nucleophilic cleavage of the Si–O bond in Si(OH)F2-OH by aqueous F⁻, explicit solvation by 3 further H2O, 1 mol dm⁻³ etchant, by an associative mechanism / ωB97M-V/SMD//B3LYP-D4 (remark: this method missed its lab check) / Gibbs energy of the third intermediate relative to the separated reactants (adduct, 25 °C) 20.1 kJ/mol / Gibbs energy of the fourth transition state relative to the separated reactants (Si-O breaks, 25 °C) 22.8 kJ/mol
Si–O bond-breaking reaction between HF and the borosilicate glass model anion SiF3-OB(OH)3⁻ under aqueous conditions, explicit solvation by 3 further H2O, 1 mol dm⁻³ etchant, by an associative mechanism / ωB97M-V/C-PCM//B3LYP-D4 (remark: this method missed its lab check) / Gibbs energy of the third intermediate relative to the separated reactants (adduct, 25 °C) -28.2 kJ/mol / Gibbs energy of the fourth intermediate relative to the separated reactants (adduct, 25 °C) -20.8 kJ/mol / Gibbs energy of the fifth transition state relative to the separated reactants (Si-O breaks, 25 °C) -2.0 kJ/mol / Gibbs energy of the product complex relative to the separated reactants (25 °C) -17.1 kJ/mol